Crystal; Space group; System; Functional; Remark; Substitution energy [eV]
CuLuSrSe3; Cmcm; Se-site S (5-fold site), 1/18 substitution; DFT-r2SCAN; -; -0.30
SnAg2BeS4; I-4; Sn-site In, 1/4 substitution; MACE-MPA-0 (machine-learned potential); -; -0.08
rocksalt scandium monophosphide; Fm-3m; P-site Te, 1/27 substitution; DFT-HSE06; doubtful: it includes the strain energy of another functional's geometry; 0.45
copper indium ditelluride; Pmn21; Cu-site Cd, 1/8 substitution; PET-OMat-S (machine-learned potential); -; -0.38
L21 AlCo2Ta; -; Al-site Pd, 1/8 substitution; MACE-MPA-0 (machine-learned potential); -; 0.80
Hf5TiC3N3; P3m1; B substituting for N (site 2 of 3), 1 in 9; BEEF-vdW; doubtful: it includes the strain energy of another functional's geometry; 1.94
high-pressure clinoenstatite (magnesium metasilicate); C2/c; Si-site Ge, 1/12 substitution; DFT-HSE06; doubtful: it includes the strain energy of another functional's geometry; 3.53
InCu3BaS4; Ama2; In-site Zn, 1/4 substitution; PET-MAD-S 1.6 (machine-learned potential); -; -0.23
NiPt3La4; Pmm2; Ni-site Pd, 1/4 substitution; DFT-r2SCAN; -; -1.25
Au5Cu6Zn; Immm; Ga substituting for Au (site 2 of 3), 1 in 15; PET-MAD-S 1.6 (machine-learned potential); -; -0.12
manganese(II) carbodiimide; R-3m; N-site S, 1/16 substitution; r2SCAN+rVV10; -; 2.90
GaIn5Sb6; Cm; Sb-site Te (site 4 of 6), 1/18 substitution; DFT (LDA); doubtful: it includes the strain energy of another functional's geometry; -0.16
MoZrSe3Te; P3m1; Se-site P (site 3 of 3), 1/12 substitution; rVV10; -; 1.20
CuCa2SrBa; P2/m; Ba-site La, 1/6 substitution; PET-OMat-S (machine-learned potential); -; 0.69
Mn8N; Fm-3m; O substituting for N, 1 in 4; DFT-PBEsol; doubtful; -0.40
Zn3Mg3S2Te4; P1; Mg-site Cu (next to 2 S and 2 Te), 1/9 substitution; DFT-PBEsol; -; 2.45
Tl2Pd; I4/mcm; Pd-site Cd, 1/8 substitution; r2SCAN+SOC; -; 0.80
Sc4Sb2AsTe; P2/m; As-site Ge, 1/4 substitution; SevenNet-l3i5 (machine-learned potential); -; 1.19
Ga8P3As5; Cm; P-site Se (site 3 of 3), 1/6 substitution; SevenNet-l3i5 (machine-learned potential); -; -0.21
PtZrSe2Te2; P3m1; Se-site Sb (next to 3 Zr), 1/8 substitution; DFT (LDA); doubtful: it includes the strain energy of another functional's geometry; 1.64
Nb2Ti3C4; C2/m; C-site Si (next to 1 Nb and 5 Ti), 1/12 substitution; DFT-r2SCAN; -; 3.36
NbLaCa2O6; R3; O-site P (next to 2 Ca, 1 La and 1 Nb), 1/18 substitution; optB88-vdW; doubtful: it includes the strain energy of another functional's geometry; 6.88
monoclinic tantalum(IV) telluride; C2/m; Te-site P (site 2 of 3), 1/18 substitution; rVV10; doubtful: the cells may differ in a second way, such as a distortion that only some of them made, so their differences needn't come from the stated change; 0.20
CuLaMg4; P-62m; Mg-site Sn (next to 2 Cu, 2 La and 8 Mg), 1/24 substitution; r2SCAN+D3(BJ); doubtful; -1.30
Zn7AuPt2; P3m1; Pt-site Ni (8-fold site), 1/6 substitution; DFT (LDA); doubtful: it includes the strain energy of another functional's geometry; 1.32
In6AsSb5; P-1; Sb-site S (site 3 of 3), 1/10 substitution; DFT (LDA); doubtful: it includes the strain energy of another functional's geometry; -1.16
Zr3Lu4O12; P-1; Zr-site Sc (site 2 of 2), 1/6 substitution; r2SCAN+rVV10; doubtful: it includes the strain energy of another functional's geometry; 2.66
ZrNi2Si2; I4/mmm; Zn substituting for Si, 1 in 10; vdW-DF; doubtful: it includes the strain energy of another functional's geometry; 1.25
thortveitite-type indium digermanate; -; In-site Li, 1/6 substitution; DFT-PBEsol; -; 3.94
LaScGa6; P4/mmm; Al substituting for Ga (next to 8 Ga, 2 La and 2 Sc), 1 in 24; PET-OMat-S (machine-learned potential); -; 0.12
germanium; P43212; substitutional Co (site 1 of 2), 1/48 substitution; PET-OMat-S (machine-learned potential); -; 1.57
L12 Rh3Ta; -; Ta-site vanadium, 1/8 substitution; DFT-PBEsol; -; 1.04